Within DFT (r2SCAN), As substituting for O (5-fold site) in orthorhombic CaTiO3 [Pnma] (1 in 24) is found to have an a-axis lattice constant of 5.648 Å, a b-axis lattice constant of 7.590 Å, a c of 5.517 Å, an average distance from the dopant site to its 2 nearest neighbors of 2.366 Å and a volume change per atom of 6.060 %.

A film with its surfaces parallel to the (110) planes of LaYAgCu (roughly 8 Å in thickness, outermost Ag sites occupied by Cd) was studied in hybrid DFT (HSE06), where its computed bandgap equals 0.0 eV.

A (110) slab of TaCoCuAl [P4mm] (9.9 Å slab) was studied in DFT (LDA), where its computed bandgap equals 0.0 eV.

A (001) slab of IrRh8 [I4/mmm] (3.8 Å slab) was studied in DFT-PBEsol, where its density of electronic states g(E) within roughly 0.2 eV on either side of the Fermi level equals 2.180 states/eV per atom.